Calculated properties

bare amorphous InGaZnO4, O atom (in CHO2; bonded to C, and to Zn of the surface) of reacted HCOOH (split into CHO2 (on In and Zn) and H (on O)), coverage 0.86 per nm² by r2SCAN ΔSCF on r2SCAN+rVV10 geometries (remark: not checked against measurements; one small patch, and a learned potential made the glass; other products may be lower) → core-level O 1s binding-energy shift (relative to O bonded to C in gaseous HCOOH) -0.61 eV, initial-state part of the O 1s shift (relative to O bonded to C in gaseous HCOOH) 1.42 eV, final-state (screening) part of the O 1s shift (relative to O bonded to C in gaseous HCOOH) -2.03 eV